* alpha-Al2O3 (R-3c), Au on Al's site, charge +2: r2SCAN meta-GGA on-site force constant of Au (softest direction) 50.0 eV/Å², on-site force constant of Au (intermediate direction) 55.2 eV/Å², on-site force constant of Au (stiffest direction) 55.2 eV/Å²